r²SCAN gives substitutional Re on the Al site in corundum (Al$_{2}$O$_{3}$) (charge +1, 3 unpaired electrons) a d_Re–O (3 nearest O) of 1.98 Å, a spring constant along the Re–O axis for each of the 3 nearest O atoms of 15.8 eV/Å², an interatomic distance r between Re and its 4th–6th closest O atoms of 2.03 Å and a bond-stretching force constant k between Re and its 4th through 6th closest O atoms of 11.9 eV/Å².